| compound | space group | functional | largest long-lived d-shell local moment in the paramagnetic state [Bohr magnetons] | largest instantaneous d-shell magnetic moment [Bohr magnetons] | mass enhancement factor |
|---|---|---|---|---|---|
| CoPd | No. 164 | PBEsol+DMFT | 1.493 | 1.878 | 3.220 |